Calculated properties

amorphous InGaZnO4 generated with a cooling rate of 270 K/ps, O atom (bonded to 2 Ga and 1 Zn; 3.29 Å from the defect) at an O vacancy (charge 0; the missing O was bonded to 1 In and 3 Zn; nearest metals In at 1.4 Å, Zn at 1.7 Å, Zn at 2.1 Å, Zn at 2.4 Å and Ga at 3.7 Å) by HSE06 on r²SCAN geometries (remark: such values missed their lab check; a learned potential made the glass) => NQCC C_Q for ¹⁷O 5.27 MHz